Computed values

Within HISS, ScPtPd$_2$ in P4/mmm (remark: without LO-TO splitting) is found to have a maximum zone-center phonon frequency (no LO-TO splitting) of 208 cm⁻¹.

Within GGA-PBEsol, AgNiSn in P42/mmc is found to have a V/N of 17.8 Å³/atom.